Calculated properties

Compound & Symmetry & Functional & Remark & Energy of mixing from NbPd2 and TiPd2 in the I4/mmm structure [meV/atom] \\
\hline
TiNb₃Pd₈ & Immm & PET-MAD-S 1.6 (machine-learned potential) & doubtful: the cell and its end members may not have kept one structure & 5.679 \\
TiNbPd₄ & Cmmm & r2SCAN & doubtful: the cell and its end members may not have kept one structure & -15.44 \\